wurtzite GaN, Fe incorporated on the Ga sublattice (FeGa), ground-state configuration in each charge state / HSEsol (remark: not checked against measurements) / relaxation volume of the defect with charge 0 0.9 Å3 / formation energy sensitivity to equibiaxial tensile strain in the (001) plane for the defect with charge 0, ∂E$_{form}$/∂ε -22 meV/% / ∂E$_{form}$/∂ε for [100] uniaxial loading with free lateral relaxation, tensile strain positive, charge 0 -7 meV/%
gas-phase dissociative ionization e⁻ + LaCl2(NEtMe) → LaCl2⁺ + NEtMe + 2 e⁻ / r²SCAN-D4//ωB97X-D3(BJ) (remark: not checked against measurements) / thermodynamic threshold (T = 0 K) 9.47 eV
amorphous InGaZnO4 of low density (4.75 g/cm³), Ga atom (bonded to 4 O; 3.57 Å from the defect) at interstitial H (charge -1; as H on metal; nearest metals Ga at 1.6 Å, In at 2.6 Å, Zn at 2.7 Å, In at 3.4 Å and Ga at 3.6 Å) / HSE06 on r²SCAN geometries (remark: such values missed their lab check; a learned potential made the glass; usually not the lowest form at this charge; the sign means little, as η is near 1) / ⁷¹Ga QCC (C_Q) -13.6 MHz
Al7BN8 in Cm, Hf on Al's site, an ordered alloy, on the 4b site with 4 N neighbours at a mean 1.90 Å / r²SCAN (remark: a lower state may be missing; the spin is unsure) / no. of unpaired electrons for defect charge +1 0.0 / no. of unpaired electrons for defect charge 0 1 / no. of unpaired electrons for defect charge -1 0.0 / Hf local moment for q = 0 (PAW sphere) 0.23 Bohr magnetons
MgCp2 adsorbed on Ru(0001), with a quarter layer of O in hcp hollows (2×2), molecular adsorption, coverage 0.99 nm⁻² / vdW-DF2 (remark: partly dissociated, with a bond stretched by over 18%) / closest bonding distance of adsorbate Mg to surface O 1.98 angstrom
V_O defect in amorphous Ga-Zn oxide, Ga/Zn = 1/5 / r²SCAN + transition-state theory (remark: a learned potential made the glass; not checked against measurements) / standard deviation across samples of the Arrhenius activation energy of defect diffusion, charge state +2, 100 to 400 °C 0.20 eV
clean (100) facet of Cu, reaction aniline → C6H6N* + H* (by C-H scission), 1.01 nm² supercell / optB88-vdW//r²SCAN+rVV10 (remark: not checked against measurements) / reaction energy with the products still adsorbed, referenced to the separated reactants -0.28 eV
aqueous cleavage of the Si-O bond of Si(OH)2-O in the ring Si(OH)2O(Si(OH)2O)3 (a cluster model of SiO2) by OH⁻, extra explicit waters: 3, etchant: 1 M, mechanism: associative / ωB97M-V/SMD//B3LYP-D4 (remark: this method missed its lab check) / gas-phase electronic contribution to ΔG‡ at 25 °C 25.8 kJ mol⁻¹ / continuum solvation component of the Gibbs free energy barrier at 25 °C 14.6 kJ mol⁻¹ / contribution of the zero-point energy change to the free energy of activation at 25 °C 5.0 kJ mol⁻¹ / thermal enthalpy term in the activation free energy at 25 °C -4.2 kJ mol⁻¹ / entropy correction (-TΔS) to the Gibbs activation energy at 25 °C 9.9 kJ mol⁻¹
uncovered, distorted (100) face of TaN in its cubic phase, surface N atom (bonded to 5 Ta, and to Mo of the adsorbate; 0.5 Å below the adsorbate-free surface's top heavy atom) beside reacted MoF6 (split into F5Mo (on N and Ta) and F (on Ta)), adsorbate coverage of 0.65 per nm² / r²SCAN on r²SCAN+rVV10 geometries (remark: the thin slab distorts; the surface is metastable, as it has a lower form; other products may be lower) / initial-state Bader charge of N (no core hole) -1.72 e / Bader charge of N with the core hole (hole charge included) -1.44 e
amorphous In-Ga-Zn oxide (In:Ga:Zn = 5:1:3), O atom (bonded to 3 In and 1 Zn; 3.35 Å from the defect) at interstitial H (charge +1; as a hydroxyl; nearest metals In at 2.6 Å, Zn at 2.6 Å, In at 2.6 Å, In at 2.6 Å and In at 2.7 Å) / HSE06 on r²SCAN geometries (remark: such values missed their lab check; a learned potential made the glass; the sign means little, as η is near 1) / ¹⁷O NMR quadrupolar coupling parameter C_Q 1.46 MHz
amorphous phase of In-Ga-Zn-O with 3:1:2 cation stoichiometry, Ga atom (bonded to 4 O; 2.35 Å from the defect) at interstitial H (charge -1; as a hydroxyl; nearest metals Ga at 2.4 Å, In at 2.6 Å, In at 2.7 Å, Zn at 3.3 Å and In at 3.6 Å) / LAK on r²SCAN geometries (remark: such values missed their lab check; a learned potential made the glass; it may ionize in a larger cell; metals trap two of the electrons, and in HSE06 such forms are almost never as stable as charge +1) / ⁷¹Ga QCC (C_Q) -18.4 MHz
CH$_{3}$CHCHC* dissociation to CH$_{2}$CHCHC* + H* on the TiN(100) surface exposing both N and Ti / r²SCAN+rVV10//rev-vdW-DF2 (remark: the same calculation in rev-vdW-DF2 missed its lab check) / activation barrier relative to the adsorbed reactant 1.26 eV
indium gallium oxide (amorphous, 1 In per 2 Ga), O atom (bonded to 3 In and 1 Ga at 1.97 to 2.41 Å), defect-free, melt-quenched sample 1 / LAK on r²SCAN geometries (remark: such values missed their lab check; a learned potential made the glass) / ¹⁷O NMR quadrupolar coupling parameter C_Q 1.15 MHz
amorphous phase of In-Ga-Zn-O with 2:3:1 cation stoichiometry, Ga atom (neighbours O at 1.81, 1.81, 1.83 and 1.94 Å; nearest metal Zn at 2.79 Å; 2.73 Å from the defect) at an O vacancy (charge +2; the missing O was bonded to 2 Ga and 1 Zn; nearest metals Zn at 1.6 Å, Ga at 2.4 Å, Ga at 2.7 Å, Zn at 3.5 Å and Ga at 3.5 Å) / r²SCAN ΔSCF (remark: not checked against measurements; a learned potential made the glass; without the cell's charged background, about 0.2 eV higher per unit of positive charge) / ΔBE(Ga 2p) relative to the Ga mean in the defect-free film 0.24 eV
V_Si at the Ca-terminated (010) surface of CrB-type CaSi, non-reconstructed surface, lowest-γ termination / GGA-PBEsol (remark: the same calculation in r2SCAN missed its lab check on pure metals' adatoms; uses lower magnetic states in which it wasn't relaxed) / migration energy along [001] 2.05 eV / diffusion activation energy parallel to [001], including the defect formation energy, for the stoichiometric crystal at 300 °C 3.42 eV / migration energy barrier transverse to [001] 3.00 eV / activation energy for diffusion perpendicular to [001] (formation + migration), stoichiometric crystal at 300 °C 4.38 eV
NH$_{2}$/NH-terminated amorphous Si$_{3}$N$_{4}$ (4.3 NH$_{2}$/nm², 4.3 NH/nm²), reaction [C2H3O2]* + HfCp(OMe)3 → OMe* + [C2H3O2]Hf(C5H5)(OMe)2 (HfCp(OMe)3 = (cyclopentadienyl)trimethoxohafnium) at a full inhibitor layer of acetic acid (bound by AcOH + NH2* → C2H3O2* + NH3; 4.3 per nm²), less one molecule per cell,, 1.16 nm² supercell / ωB97M-V//r²SCAN+rVV10 (remark: not checked against measurements; its edge-sharing tetrahedra may be unusually reactive; one patch of a glass that a learned potential made; the slab has a lower form) / apparent barrier (transition state vs. separated reactants) 0.44 eV / activation barrier from the adsorbed state 1.58 eV / reaction energy with the products still adsorbed, referenced to the separated reactants -1.24 eV / reaction energy from the separated reactants to the separated products -0.28 eV
an O vacancy in amorphous In-Ga oxide (In:Ga = 1:1), 180-atom sample no. 3, Fermi level at the conduction band minimum, against ½O2 / r²SCAN (remark: a learned potential made the glass; not checked against measurements; corrected for the glass's own relaxation) / formation energy at the most stable site in charge state +2 1.61 eV
single Pt adatom on the Pt(100) surface / RPBE (remark: the same calculation in r2SCAN+rVV10 missed its lab check on metal adatoms) / E$_{ad}$, free-atom reference (negative for exothermic adsorption) -4.606 eV
Ge-H oxidation step for SiGe in aqueous PAA (peracetic acid) modeled with the GeH(SiH$_{3}$)(OH)-H cluster, 3 additional explicit water molecules, 1 M etchant, single-step oxidation / LC-ωPBE-D3(BJ)/SMD//B3LYP-D4 (remark: this method missed its lab check; the change with temperature is unreliable; B3LYP-D4 and ωB97M-V disagree, so the saddle may be misplaced; ωB97M-V's barriers for Ge and SiGe are far above those from measured etch rates) / log10 of the Eyring rate constant per bond (s⁻¹) at 80 °C and 1 M etchant -9.8
HfO2 in Pca21, interstitial H, charge 0, spin 1/2, about C1 symmetry, nucleus: Hf with 7 O at 2.03 to 2.27 Å, 4.66 Å from the atom with the most spin / r²SCAN on HSE06 geometries (remark: hardly checked against measurements for such a metal; this charge is never the stable one; the electron may be partly the host's own; the orbital term is left out, and may be large; the isotropic part lacks core polarization) / isotropic hyperfine coupling constant of ¹⁷⁷Hf 19.6 MHz / dipolar ¹⁷⁷Hf hyperfine coupling constant T (A∥ = a$_{iso}$ + 2T) 0.59 MHz
GeH4 adsorbed on bare Ta(110), coverage 0.81 per nm², reacted: split into GeH (on Ta) and 3 × H (on Ta), 3 Ge-H bonds opened / vdW-DF2 (remark: the same calculation in r2SCAN+rVV10 missed its lab check) / reactive adsorption energy from the gas (negative if exothermic) -3.89 eV
fluorine-passivated α-Al$_{2}$O$_{3}$(0001) with 15.3 fluorine atoms per nm², reaction Al* + F* + Hhfac(g) → Al(hfac)* + HF(g) at a top Al atom (originally bonded to 3 O and 3 F), 1.37 nm² surface cell / RPBE//r²SCAN+rVV10 (remark: not checked against measurements; a state may be metastable) / ΔE$_{rxn}$ for the ligand-uptake step 2.75 eV
wurtzite-structure AlN containing 4.17 at.% beryllium and 4.17 at.% germanium relative to total cations, 0 GPa, Al$_{44}$Be$_{2}$Ge$_{2}$N$_{48}$ quasirandom supercell, single configuration, one polar domain / LDA (remark: not checked against measurements) / piezoelectric tensor component e$_{33}$ 1.59 C/m² / piezoelectric tensor component e$_{31}$ -0.64 C/m² / piezoelectric tensor component e$_{15}$ -0.34 C/m² / piezoelectric modulus e$_{31}$,f of a laterally clamped film -1.11 C/m²
F on O's site in amorphous In-Ga-Zn oxide (In:Ga:Zn = 3:1:1), at an O site originally bonded to Zn at 2.00 Å, Zn at 2.06 Å, In at 2.12 Å, In at 2.21 Å / r²SCAN (remark: a learned potential made the glass; not checked against measurements; one site in one model; in a larger cell the conduction band may take its electrons) / (+/-) transition level below the conduction band -0.96 eV
Cl2 adsorbed on Si(110), with one H on each top Si atom, coverage 0.80 per nm², intact / ωB97M-V//r²SCAN+rVV10 (remark: not checked against measurements; at best metastable, as a reacted form is lower in r2SCAN+rVV10) / adsorption energy E$_{ads}$ (negative = exothermic) -0.14 eV
gaseous GeF4(NHMe2), name: (dimethylamine)tetrafluorogermanium / ωB97M-V//ωB97X-D3(BJ) / cation ΔE$_{relax}$ (neutral geometry → loosely bound fragments) -2.80 eV
gas-phase electron-impact dissociative ionization e + SnFBr → SnBr⁺ + F + 2e / B2GP-PLYP-D3(BJ)//ωB97X-D3(BJ) (remark: not checked against measurements) / thermodynamic threshold (T = 0 K) 12.06 eV
SiHOCH$_{3}$ adsorbed on the Si-terminated TaSi$_{2}$(10$\bar{1}$2) surface / optB88-vdW//rev-vdW-DF2 (remark: the same calculation in rev-vdW-DF2 missed its lab check; the surface itself rearranges) / ΔE$_{f}$ [CH$_{4}$(g)/H$_{2}$O(g)/SiH$_{4}$(g)/H$_{2}$(g) reference] -0.58 eV
aqueous [Zn(C2H8N2)2(H2O)2]²⁺, octahedral, singlet, ligand bound by 4 amine N; ligand, in any protonation state: ethylenediamine / ωB97M-V/SMD//B3LYP-D4 with no outer waters / lowest Wiberg bond order from Zn to the ligand's amine N 0.13 / highest Wiberg bond order from Zn to the ligand's amine N 0.15 / Wiberg bond index between zinc and the aqua ligand 0.07
gallium zinc oxide (amorphous, 5 Ga per 1 Zn), Ga atom (bonded to 4 O; 3.85 Å from the defect) (the lower in coupling of 2 such) at interstitial H (charge +1; as a hydroxyl; nearest metals Ga at 2.5 Å, Ga at 2.5 Å, Zn at 2.6 Å, Zn at 2.9 Å and Ga at 3.1 Å) / r²SCAN (remark: such values missed their lab check; a learned potential made the glass) / ⁷¹Ga QCC (C_Q) -25.2 MHz / EFG asymmetry parameter η 0.86
freestanding (01$\bar{1}$2)-oriented α-Al$_{2}$O$_{3}$ (corundum structure, R$\bar{3}$c) film 8 cation layers thick, indexed on a 4.8 × 4.8 × 13.0 Å cell, 2×2 cell, bare, doped with 1 Y for Al per 97 Å² cell, dopants in the outermost cation layer / r²SCAN+rVV10 (remark: not checked against measurements) / solution energy (taking up bixbyite Y2O3 and giving off corundum) -0.006 eV per Y / doping-induced change in the vacuum level difference (dopant-side surface minus opposite surface) -0.96 eV
O-deficient orthorhombic Pca2_1 Hf$_{0.75}$Zr$_{0.25}$O$_{2}$ with uncompensated vacancies on 1.56% of the O sites, cell relaxed to zero stress, single Hf$_{24}$Zr$_{8}$O$_{63}$ SQS, all units switched together via the tetragonal structure / LDA (remark: not checked against measurements) / ferroelectric switching energy barrier 66.2 meV per formula unit / end-point energy difference of the switching path (final minus initial) at fixed dopant arrangement 0.8 meV per formula unit / P$_{s}$ along c (ΔP/2) 57.6 μC/cm2